Calculated properties

compound  space group  functional  remark  volume per atom [Å³ per atom]
SrSbP  P4/nmm, tetragonal  MACE-MPA-0 (machine-learned potential)  -  29.5
Ni2Al5  C2/m  EAM (force field)  doubtful: it relaxed to a cell whose proportions differ from the given one's by over 8%  13.6